First-principles data

Crystal & System & Method & Remark & Result \\
\hline
SiO$_{2}$(101) (α-cristobalite, 4.9 single silanols/nm²) & gain peak (mostly the antisymmetric C-H stretch of CH3 bonded to O) in the infrared difference spectrum (after less before, reacting groups only, field normal to the surface, 20 cm-1 line width) of the step O-H* + Hf(MeCp)2Me(OMe) → O-Hf(MeCp)2(OMe)* + CH4, 1.6 nm² cell & r²SCAN+rVV10 & such values missed their lab check in r2SCAN+rVV10; the product may have lower forms & harmonic frequency 3051 1/cm \\
fully passivated Si(100)-2×1 with one OH on each dimer atom along one side of the row and one H on each along the other & band of the antisymmetric Si-O stretch of O bonded to two Si (one mode per cell) at the reacting site after the step O-H* + SiMe3(NMe2) → O-SiMe3* + HNMe2, 1.2 nm² cell & r²SCAN+rVV10 & the product may have lower forms & harmonic frequency 1034 1/cm; harmonic band position after H → D exchange 1034 1/cm \\